Calculated properties

HSE06 on r2SCAN geometries predicts that a Ga atom (bonded to 5 O; 2.90 Å from the defect) at interstitial H (charge -1; as H on metal; nearest metals Ga at 1.5 Å, Ga at 1.7 Å, Ga at 2.9 Å, In at 3.0 Å and In at 3.3 Å) in amorphous In-Ga oxide (In:Ga = 1:1) (remark: such values missed their lab check; a learned potential made the glass; usually not the lowest form at this charge) has a quadrupole coupling C_Q of ⁷¹Ga of -12.1 MHz.
PBEsol ΔSCF on r2SCAN+rVV10 geometries predicts that a C atom (in a molecule with no bond to the surface; bonded to 3 H and C; one of 6 alike) of intact adsorbed W(NtBu)2(NMe2)2 on hydroxylated α-cristobalite SiO2(101) (single silanols, 4.9 OH/nm²) (surface concentration Γ = 0.61 nm⁻²) (remark: not checked against measurements) has a core-level C 1s binding-energy shift (relative to C bonded to 3 H and C in gaseous W(NtBu)2(NMe2)2) of 0.24 eV.
RPBE ΔSCF on r2SCAN+rVV10 geometries predicts that a surface Pt atom (bonded to 9 Pt, and to Ti of the adsorbate; 0.1 Å above the adsorbate-free surface's top heavy atom) beside the adsorbed product of the step TiCl4 → TiCl3* + Cl* on pristine Pt(111) (surface concentration Γ = 0.94 nm⁻²) (remark: its lab check passed, but had no case like this; the program warned about the relaxation's electronic state; the product may have lower forms) has a core-level Pt 4f7/2 binding energy (from the Fermi level, calibrated to one measured line) of 71.54 eV and a core-level Pt 4f7/2 binding-energy shift (relative to the substrate's own line) of 0.48 eV.
transition-state theory on PBEsol gives an isolated Hf adatom at the A-type step (square microfacet) of Ru(0001) (remark: the same calculation in r2SCAN+rVV10 missed its lab check on barriers) a rate per path of hopping along the step's foot (25 °C) of 44 s⁻¹, a rate per path of hopping along the step's foot (100 °C) of 6200 s⁻¹, a rate per path of hopping along the step's foot (250 °C) of 1.8e+06 s⁻¹ and a rate per path of hopping along the step's foot (400 °C) of 4e+07 s⁻¹.
LAK with a full core hole on r2SCAN geometries predicts that an O atom (neighbours In at 2.17 Å (which has 5 O), In at 2.19 Å (5 O), In at 2.26 Å (4 O), In at 2.32 Å (5 O); 2.41 Å from the defect) at an O vacancy (charge 0; the missing O was bonded to 3 In; nearest metals In at 1.6 Å, In at 1.8 Å, In at 2.3 Å, Ga at 3.6 Å and In at 3.8 Å) in amorphous In-Ga-O with In:Ga = 3:1 (broadening width 1 eV, energies corrected to reproduce the experimental peak in ZnO) (remark: such values missed their lab check; a learned potential made the glass) has a peak energy of the O K-edge absorption (5th of 5 peaks) of 545.6 eV.
r2SCAN+rVV10 predicts that a gain peak (mostly the Mo-O stretch of O bonded to Mo) in the infrared difference spectrum (after less before, reacting groups only, field normal to the surface, 20 cm-1 line width) of the step MoO2Cl2 → MoO2Cl* + Cl* on bare rutile TiO2(110) (1.1 nm² surface cell) (remark: such values missed their lab check in r2SCAN+rVV10; the product may have lower forms) has a harmonic wavenumber of 1038 cm-1.
HSE06 ΔSCF predicts that a Si atom (bonded to 3 O at 1.59 to 1.78 Å and 1 Si at 2.32 Å; 1.7 Å from the defect's centre; 0.9 Å into the amorphous Si4O5N2 from the interface) at an N vacancy (charge +1; 1.9 Å into the amorphous Si4O5N2 from the interface) in a stack of Si(001)–Si4O5N2 interface (remark: atoms' shifts narrowly missed their lab check; one small model of the interface; atoms move off their sites; the frozen core made Si's shifts 12% too large in test molecules; includes this model's interface dipole) has a core-level Si 2p binding-energy shift (relative to the mean line inside the Si without the defect) of 3.35 eV.
PBEsol on HSE06 geometries predicts that Mn on Ga's site next to interstitial Li in wurtzite GaN (P63mc) (charge +1, spin 2, about C1 symmetry, nucleus: N with 1 Li at 1.93 Å, 3 Ga at 1.95 to 1.99 Å and 1 Mn at 2.13 Å, 2.13 Å from the atom with the most spin) has an isotropic ¹⁴N hyperfine coupling a of 5.60 MHz, an axial ¹⁴N hyperfine coupling b (A∥ = a + 2b) of 0.67 MHz, a quadrupole coupling eQVzz/h of ¹⁴N of -0.77 MHz and a net spin on the atom (in its Voronoi cell) of 0.083 electrons.
LAK on r2SCAN geometries predicts that GaAlAs2 in the P-4m2 structure with 3.12% substitution of As by S (6.8×10²⁰ cm⁻³) (ordered alloy phase, periodic dopants in the neutral charge state, undoped r2SCAN lattice vectors, spin-orbit effects omitted) (remark: not checked against measurements) has a Fermi level above the conduction band edge (undoped host with as many electrons in rigid bands) of 0.391 eV and a density of states at the Fermi level (undoped host with as many electrons in rigid bands) of 5.3e+21 per eV per cm³.
r2SCAN+rVV10 gives a loss peak (mostly the Si-H stretch of SiH2 bonded to N and O) in the infrared difference spectrum (after less before, reacting groups only, field normal to the surface, 20 cm-1 line width) of the step O-SiH2(NEt2)* + H2O → O-SiH2(OH)* + HNEt2 (earlier: SiH2(NEt2)2 binds at O-H and loses NEt2 as HNEt2) on amorphous InGaZnO4 with 6.9 OH per nm² (1.2 nm² cell) (remark: not checked against measurements; one small patch, and a learned potential made the glass; the product may have lower forms) an infrared intensity lost (per cell, as that of one line of the same height) of 24 km/mol.
HSE06 gives a Se dopant on an O site (Se_O) in ordered Hf0.5Zr0.5O2 (No. 65) (occupying the 4j lattice site, whose first shell has 2 hafnium and 1 zirconium atoms at 2.10 Å on average) (remark: an unsure finite-size correction; the host's gap may be too narrow) a transition level above valence band (+6/+4) of 1.57 eV and a transition level below conduction band (+6/+4) of 3.79 eV.
PBEsol on HSE06 geometries gives a Cu–Ca defect pair (Cu_i–Ca_Al) in α-Al2O3 (charge +2, spin 1, about C1 symmetry, nucleus: Al with 6 O at 1.80 to 1.99 Å and 1 Cu at 2.27 Å, 2.27 Å from the atom with the most spin) a quadrupole coupling eQVzz/h of ²⁷Al of -1.35 MHz and a net spin on the atom (in its Voronoi cell) of -0.004 electrons.
r2SCAN+rVV10 gives Ta_5 cluster on 1L-MoTe2 (most stable structure that is 3D or stands on the surface) a shortest Ta-Ta distance within the cluster of 2.55 Å, a shortest distance to a surface Te atom of 2.73 Å, a net Bader charge on the cluster of 1.60 e, a net Hirshfeld spin moment on the cluster of 1.0 μB and an adhesion energy against the free cluster frozen in this shape (positive if bound) of 4.88 eV.
r2SCAN+rVV10 predicts that a shorted capacitor of tetragonal (P4mm) PbZr0.5Ti0.5O3 (001) between Rh-ended RhAl(001) electrodes (16 cation planes thick, ending in (Zr,Ti)O2 below and PbO above, ordered alloy, CsCl-type RhAl strained to fit the film, abrupt single-domain model, polarized away from the top interface, planes counted from the interface that the polarization points away from) (remark: not checked against measurements; the electrode is strained by up to 5.2%) has an out-of-plane polar cation-anion offset in cation plane 1 of 0.47 Å, an out-of-plane polar cation-anion offset in cation plane 2 of 0.26 Å, an out-of-plane polar cation-anion offset in cation plane 3 of 0.39 Å, an out-of-plane polar cation-anion offset in cation plane 4 of 0.29 Å, an out-of-plane polar cation-anion offset in cation plane 5 of 0.39 Å and an out-of-plane polar cation-anion offset in cation plane 6 of 0.30 Å.
r2SCAN+rVV10 predicts that a single Si adatom on monolayer 1T-PtSe2 (remark: not checked against measurements; the adatom is metastable, as it's lower once it enters or rearranges the surface) has an adsorption energy from the free atom (negative if bound) of -2.697 eV.
BEEF-vdW on rescaled rev-vdW-DF2 geometries predicts that N diffusion into the Co/Si-terminated CoSi(100) surface (N coverage 1.3 atoms/nm², from the most stable surface site to the most stable subsurface site up to 2.15 Å deep) (remark: not checked against measurements) has an overall barrier (without zero-point energy) of 2.30 eV.